| Compound | Symmetry | Method | Shear modulus of elasticity [GPa] | Young modulus [GPa] | Poisson's coefficient ν | Crystallographic density Dx [g/cm³] | Bulk modulus (K) [GPa] | Elastic anisotropy index Aᵁ |
|---|---|---|---|---|---|---|---|---|
| Al4GaIr5 | P4/mmm | DFT (r2SCAN) | 111 | 291 | 0.31 | 14 | 252 | 0.18 |
| GaNTiV | P-3m1 | DFT (r2SCAN) | 122 | 299 | 0.23 | 6.21 | 182 | 0.17 |
| Pt3TaZn2 | P4/mmm | DFT (r2SCAN) | 85.4 | 226 | 0.32 | 16.7 | 211 | 0.58 |
| Ba6NNa16 | Im-3m | DFT (r2SCAN) | 4.8 | 12.4 | 0.28 | 2.08 | 9.2 | 0.38 |
| CBrF3 | P21/c | r2SCAN+rVV10 | 4.6 | 11.8 | 0.28 | 2.95 | 8.8 | 0.86 |
| Ag3AuMg4 | R-3m | DFT (r2SCAN) | 33.2 | 86.9 | 0.31 | 7.19 | 75.9 | 2.4 |
| GaO8RbSi3 | P-1 | DFT (r2SCAN) | 27.2 | 70.3 | 0.29 | 3.19 | 49.1 | 2.9 |
| C7H9NO | Pc | r2SCAN+rVV10 | 7.7 | 19.3 | 0.25 | 1.35 | 10.6 | 4.2 |